DFT results

Q: What does r2SCAN give for a Zn atom (neighbours O at 1.87, 1.99, 1.99 and 2.07 Å; nearest metal Ga at 2.93 Å; 2.57 Å from the defect) at interstitial H (charge 0; as H on metal; nearest metals Zn at 2.0 Å, Ga at 2.5 Å, Zn at 2.6 Å, Ga at 2.8 Å and Ga at 3.2 Å) in amorphous form of InGaZnO4 (remark: a learned potential made the glass; the structure isn't a minimum in HSE06; this form is never the stable one in HSE06)?
A: The site-projected s spin magnetisation (PAW sphere) is -0.003 electrons, the spin-up minus spin-down p occupancy of the atom's PAW sphere is -0.002 electrons and the atomic d spin population ρd within the PAW radius is 0.002 electrons.